{"compound": "Ba₂YPuO₆", "space_group": "I4/m", "method": "r²SCAN+U", "main component Vzz of the EFG tensor at Ba [×10²¹ V/m²]": -9.45, "electric field gradient asymmetry η at the barium nucleus": 0.00, "magnitude of CQ(Ba) [MHz]": 54.0, "highest-frequency Ba NQR line [MHz]": 27.0, "main component Vzz of the EFG tensor at Y [×10²¹ V/m²]": -0.174, "electric field gradient asymmetry η at the yttrium nucleus": 0.05}
{"compound": "C₁₅H₁₃Cl₄N₃Zn", "space_group": "Imm2", "method": "r²SCAN+rVV10", "computed minimum direct band gap [eV]": 2.39}
{"compound": "TlCdHfF₇", "space_group": "Cmcm", "method": "r2SCAN", "5d orbital population per Hf atom (occupied states)": 1.4, "centre of gravity of the occupied Hf 5d states with respect to the top of the valence band [eV]": -3.42, "2p orbital population per F atom (occupied states)": 5.6, "centre of gravity of the occupied F 2p states with respect to the top of the valence band [eV]": -2.38}
{"compound": "CeCdTl", "space_group": "P6₃/mmc", "method": "r2SCAN", "5d orbital population per Ce atom (occupied states)": 2.2, "normalized first moment of the occupied Ce 5d projected density of states about EF [eV]": -1.87, "4f orbital population per Ce atom (occupied states)": 1.2, "normalized first moment of the occupied Ce 4f projected density of states about EF [eV]": -0.58, "4d orbital population per Cd atom (occupied states)": 9.9, "normalized first moment of the occupied Cd 4d projected density of states about EF [eV]": -9.14}